Simulation summary

1. trigonal Ag2BaO2 (P-3m1): SevenNet-l3i5 (machine-learned potential) (remark: without LO-TO splitting) ω_max(Γ) 282 1/cm